When a (110)-oriented surface of monoclinic Ni2Ge3O8 (C2/m, No. 12) (9.8 Å thin film) is calculated with r²SCAN, the maximum site-projected spin moment is 1.679 μB.